DFT results

According to LAK ΔSCF on r2SCAN geometries, a Zr atom (bonded to 6 O at 2.03 to 2.42 Å and 1 N at 2.32 Å; 2.5 Å into the amorphous ZrO2 from the electrode's outer plane) in a stack of amorphous ZrO₂ sandwiched between TiN(001) electrodes (remark: atoms' shifts narrowly missed their lab check; one small model of the interface; the stack has a lower, rebuilt form; a final state screened by an electron from the metal, up to 1 eV under the poorly screened one; the oxide's binding energies are probably too high) has a Zr 3d BE shift vs. ZrF₄(g) (solid from EF, gas from E_vac) of -8.98 eV. At the PBEsol ΔSCF on r2SCAN geometries level, a Zr atom (bonded to 6 O at 1.99 to 2.43 Å and 1 Pt at 3.26 Å; 2.9 Å into the amorphous ZrO2 from the electrode's outer plane) in a stack of metal-insulator-metal structure with Pt(111) electrodes and an amorphous ZrO₂ dielectric (remark: atoms' shifts narrowly missed their lab check; one small model of the interface; the oxide's binding energies are probably too high) shows a Zr 3d BE shift vs. ZrF₄(g) (solid from EF, gas from E_vac) of -10.05 eV. According to PBEsol ΔSCF on r2SCAN geometries, a Zr atom (bonded to 6 O at 2.07 to 2.40 Å; 3.1 Å into the orthorhombic Hf0.5Zr0.5O2 from the electrode's outer plane that the polarization points away from) in a stack of orthorhombic Hf0.5Zr0.5O2 between W(001) electrodes (remark: atoms' shifts narrowly missed their lab check; one small model of the interface; a final state screened by an electron from the metal, up to 1 eV under the poorly screened one; the oxide's binding energies are probably too high) has a Zr 3d BE shift vs. ZrF₄(g) (solid from EF, gas from E_vac) of -9.31 eV.